{"formula": "amorphous SiO2 surface with an OH density of 4.1 nm⁻²", "case": "reaction [C6H4N3]* + Ru(tmm)(CO)3 → [C6H4N3]Ru(tmm)(CO)2* + CO (Ru(tmm)(CO)3 = tricarbonyl(trimethylenemethane)ruthenium) at a full inhibitor layer of benzotriazole (bound by benzotriazole + OH* → C6H4N3* + H2O; 2.1 per nm²), cell footprint 1.45 nm²", "xc": "rev-vdW-DF2//r²SCAN+rVV10", "remark": "not checked against measurements; from a constrained structure, not a true saddle; one patch of a glass that a learned potential made; the slab has a lower form; the true top may be higher", "apparent barrier (transition state vs. separated reactants) [eV]": 0.50, "transition-state energy relative to the adsorbed state [eV]": 1.21}